DFT results

Formula	System	Method	Remark	Energy barrier for the surface reaction from the adsorbed initial state [eV]
loss of SiH3 from adsorbed SiH3N(CH3)2, giving N(CH3)2* and SiH3*, on Si-terminated NbSi2(10-12) already carrying 7.8 CH3 per nm²	1.53 nm² surface supercell	r²SCAN+rVV10//rev-vdW-DF2	the same calculation in rev-vdW-DF2 missed its lab check on clean surfaces' barriers; the surface itself rearranges; the saddle has no imaginary mode on a rigid slab; the layer rearranges into a higher form than its reference, and a lower one may exist; may include a further rebuilding of the surface	1.51
reaction Ni(tmeda)Cl2* → Ni(CH3N(CH2)CH2CH2N(CH3)CH3)Cl2* + H* on Ni/Si-terminated NiSi(111) precovered with 7.8 Ni per nm²	1.54 nm² cell, tmeda: tetramethylethylenediamine	RPBE//rev-vdW-DF2	an adsorbed state may be short-lived; it may split as it lands; may be bound too weakly, as this method favours another spin	1.25